{"formula": "monoclinic Al₂Si₂O₇ (010)", "sg": "P2₁/c, No. 14", "case": "4.7 Å thick film", "xc": "DFT-r2SCAN", "specific surface energy [J/m^2]": 0.97}
{"formula": "FeGaAl", "sg": "I4mm", "xc": "DFT-PBEsol", "Voigt–Reuss–Hill shear modulus [GPa]": 101.2, "Young's modulus (Voigt–Reuss–Hill average) [GPa]": 250.4, "single-crystal elastic constant C11 [GPa]": 252.5, "single-crystal elastic constant C12 [GPa]": 116.8, "single-crystal elastic constant C13 [GPa]": 117.5, "single-crystal elastic constant C33 [GPa]": 225.4}